First-principles data

At the revPBE level, C1 N5 Ta2 W4 (P3m1) (remark: doubtful: it includes the strain energy of another functional's geometry) shows a ΔEf of -0.25 eV/atom.